Calculated properties

| formula | symmetry | system | method | remark | principal ⁹¹Zr hyperfine value (smallest in size) [MHz] | principal ⁹¹Zr hyperfine value (middle in size) [MHz] | principal ⁹¹Zr hyperfine value (largest in size) [MHz] |
|---|---|---|---|---|---|---|---|
| α-Al2O3 | R-3c | C on Al's site next to Zr on Al's site, charge -1, spin 1/2, about C1 symmetry, nucleus: Zr with 7 O at 1.91 to 2.82 Å and 1 C at 2.24 Å, part of the defect, 2.24 Å from the atom with the most spin | DFT-HSE06 | this charge is never the stable one; the isotropic part is numerically unsure by about 3 MHz; the isotropic part lacks core polarization | -10.7 | -13.0 | -35.5 |
| monoclinic zirconium dioxide | - | niobium–lanthanum complex (Nb_Zr–La_Zr), charge -1, spin 1/2, about C1 symmetry, nucleus: Zr with 7 O at 2.06 to 2.27 Å, 3.4 Å from the atom with the most spin | DFT-HSE06 | hardly checked against measurements for such a metal; the isotropic part is numerically unsure by about 3 MHz; the isotropic part lacks core polarization | -9.77 | -10.8 | -11.8 |
| hexagonal lanthana | - | zirconium–yttrium complex (Zr_La–Y_La), charge 0, spin 1/2, about Cs symmetry, nucleus: Zr with 5 O at 2.06 to 2.13 Å, part of the defect and with the most spin | DFT-HSE06 | this charge is never the stable one; the isotropic part is numerically unsure by about 3 MHz; the isotropic part lacks core polarization | 6.84 | 7.21 | -14.3 |
| ordered Hf0.5Zr0.5O2 | Pc | vacancy–yttrium complex (V_O–Y_Hf), polar orthorhombic phase, Hf and Zr in alternate (001) planes, charge 0, spin 1/2, on the O site with 2 Hf and 1 Zr at a mean 2.11 Å, about C1 symmetry, nucleus: Zr with 7 O at 2.04 to 2.28 Å, 3.54 Å from the atom with the most spin | DFT-HSE06 | the isotropic part is numerically unsure by about 3 MHz; the isotropic part lacks core polarization | -11.8 | -12.6 | -14.1 |
| ZrSiO4 | I41/amd | P on Si's site next to a vacancy of O, charge 0, spin 1/2, about Cs symmetry, nucleus: Zr with 7 O at 2.12 to 2.28 Å, 3.67 Å from the atom with the most spin | DFT-HSE06 | hardly checked against measurements for such a metal; much of the isotropic part may be the PAW potential's error; the isotropic part is numerically unsure by about 3 MHz; the orbital term is left out, and may be large; the isotropic part lacks core polarization | 3.27 | -5.98 | 16.7 |